Calculated properties

With HSE06, we obtain for the (100) surface of monoclinic AlNbO4 [C2/m] (17.5 Å film) a computed lowest direct band-gap energy E_dir of 4.846 eV.
With r2SCAN, we obtain for a (001) slab of PdFeSi2 [P21] (4.7 Å thin film) (remark: doubtful) an EA of 4.58 eV.
With r2SCAN, we obtain for a neutral Ni-site vacancy in nickel monosulfide [P-3m1] (calculated in a cell of 36 atoms) a DOS near EF (about ±0.4 eV) of 0.713 states/eV per atom.
Calculations on a (110) slab of MoGeSi [I4mm] (4.6 Å thin film) with PBE yield a work function of 4.39 eV.
With PBEsol, we obtain for Co2RuAl3 [P-3m1] a mean atomic volume of 11.9 Å3/atom.
Calculations on ordered AlSb0.25As0.75 [P-43m] with PBE yield a harmonic mean of the directional hole effective masses of 0.188 m_0, a Hill shear modulus of 36.28 GPa, a Hill-averaged Young's modulus of 91.02 GPa, a maximum phonon frequency at Γ (simulation cell) of 375.9 cm⁻¹ and a formation energy referenced to the F-43m phases of AlSb and AlAs of 28.14 meV atom⁻¹.
With PBEsol, we obtain for the (001) surface of KH [Fm-3m] (16.8 Å film) (remark: doubtful) a minimum nearest-neighbour distance of 2.777 angstrom.
With PBEsol, we obtain for B incorporated on the Ge sublattice (site 1 of 2) in ordered GeS0.5Te0.5 [Cm] (1 out of 18) a unit-cell parameter a of 7.247 angstrom, a lattice parameter b of 3.956 angstrom, a lattice parameter c of 6.697 angstrom, an average distance from the dopant site to its 6 nearest neighbors of 2.603 angstrom and a per-atom volume change ΔV/V0 of 0.410 %.